Calculated properties

Formula	Space group	Method	Remark	Result
Yb6O6Se2S	P-31m	HSE06 hybrid DFT	-	crystal density 9.271 g/cm3; ⟨dNN⟩ 2.342 angstrom; unit-cell parameter a 6.442 angstrom; lattice constant c 6.601 angstrom; Se–neighbour distance averaged over the 6 closest atoms 2.883 angstrom; S–neighbour distance averaged over the 6 closest atoms 2.865 angstrom
In6P4SbAs	No. 21	r2SCAN meta-GGA	-	crystal density 5.055 g/cm3; ⟨dNN⟩ 2.597 angstrom; unit-cell parameter a 6.049 angstrom; b lattice parameter 18.13 angstrom; lattice constant c 6.048 angstrom; As–neighbour distance averaged over the 4 closest atoms 2.635 angstrom
SiGe3S8	No. 1	r2SCAN+D3(BJ)	-	crystal density 2.906 g/cm3; ⟨dNN⟩ 2.183 angstrom; unit-cell parameter a 5.942 angstrom; b lattice parameter 6.143 angstrom; lattice constant c 8.053 angstrom; Si–neighbour distance averaged over the 4 closest atoms 2.135 angstrom
Ca2SiTe4	No. 65	DFT (PBEsol)	-	crystal density 4.438 g/cm3; ⟨dNN⟩ 2.860 angstrom; unit-cell parameter a 9.302 angstrom; b lattice parameter 12.43 angstrom; lattice constant c 4.003 angstrom; avg. NN distance (Te) 2.770 angstrom
KAgLa2Cd2F12	No. 174	HSE06 hybrid DFT	-	crystal density 5.740 g/cm3; ⟨dNN⟩ 2.387 angstrom; unit-cell parameter a 6.237 angstrom; lattice constant c 7.536 angstrom; K–neighbour distance averaged over the 3 closest atoms 2.486 angstrom; Ag–neighbour distance averaged over the 3 closest atoms 2.372 angstrom
BaPbO2	No. 26	HSE06+D3	-	crystal density 7.961 g/cm3; ⟨dNN⟩ 2.400 angstrom; unit-cell parameter a 5.024 angstrom; b lattice parameter 5.621 angstrom; lattice constant c 5.562 angstrom; Pb–neighbour distance averaged over the 4 closest atoms 2.359 angstrom
La4CoSb2	No. 65	DFT (PBEsol)	-	crystal density 7.188 g/cm3; ⟨dNN⟩ 2.851 angstrom; unit-cell parameter a 5.094 angstrom; b lattice parameter 16.33 angstrom; lattice constant c 4.766 angstrom; Sb–neighbour distance averaged over the 16 closest atoms 3.792 angstrom
Hf5NbC3	P31m	DFT (PBEsol)	-	crystal density 12.10 g/cm3; ⟨dNN⟩ 2.227 angstrom; unit-cell parameter a 5.573 angstrom; lattice constant c 5.213 angstrom; Nb–neighbour distance averaged over the 3 closest atoms 2.201 angstrom; Hf–neighbour distance averaged over the 3 closest atoms 2.255 angstrom
Mn4Fe4PdPtNi2	No. 8	DFT (PBEsol)	doubtful	crystal density 10.41 g/cm3; ⟨dNN⟩ 2.455 angstrom; unit-cell parameter a 7.148 angstrom; b lattice parameter 7.146 angstrom; lattice constant c 5.672 angstrom; β (conventional cell) 108.4 °
Ga5P2As3	Imm2	r2SCAN meta-GGA	-	crystal density 4.860 g/cm3; ⟨dNN⟩ 2.394 angstrom; unit-cell parameter a 3.946 angstrom; b lattice parameter 19.74 angstrom; lattice constant c 5.575 angstrom; Ga–neighbour distance averaged over the 4 closest atoms 2.416 angstrom
IrRh3P8	No. 1	HSE06 hybrid DFT	-	crystal density 6.993 g/cm3; ⟨dNN⟩ 2.239 angstrom; unit-cell parameter a 5.719 angstrom; b lattice parameter 5.776 angstrom; lattice constant c 5.820 angstrom; Rh–neighbour distance averaged over the 6 closest atoms 2.352 angstrom
KNa2YBr5Cl	P1	HSE06 hybrid DFT	-	crystal density 3.055 g/cm3; ⟨dNN⟩ 2.818 angstrom; unit-cell parameter a 7.453 angstrom; b lattice parameter 7.490 angstrom; lattice constant c 8.016 angstrom; Cl–neighbour distance averaged over the 4 closest atoms 2.889 angstrom
Pt4Co3NiGa4	P-1	r2SCAN meta-GGA	-	crystal density 13.23 g/cm3; ⟨dNN⟩ 2.556 angstrom; unit-cell parameter a 4.590 angstrom; b lattice parameter 6.221 angstrom; lattice constant c 6.463 angstrom; Ni–neighbour distance averaged over the 12 closest atoms 2.686 angstrom
Ba4Ir2CuAu	Pm	r2SCAN meta-GGA	-	crystal density 6.669 g/cm3; ⟨dNN⟩ 2.886 angstrom; Cu–neighbour distance averaged over the 3 closest atoms 2.509 angstrom; Au–neighbour distance averaged over the 3 closest atoms 2.695 angstrom
Sn3Bi6Sb2As	No. 12	r2SCAN meta-GGA	-	crystal density 8.645 g/cm3; ⟨dNN⟩ 3.083 angstrom; unit-cell parameter a 7.774 angstrom; b lattice parameter 13.26 angstrom; lattice constant c 7.606 angstrom; β (conventional cell) 109.1 °
Fe2Co2SiGe	No. 31	r2SCAN meta-GGA	-	crystal density 7.911 g/cm3; ⟨dNN⟩ 2.363 angstrom; unit-cell parameter a 3.892 angstrom; b lattice parameter 4.950 angstrom; lattice constant c 7.197 angstrom; Si–neighbour distance averaged over the 10 closest atoms 2.481 angstrom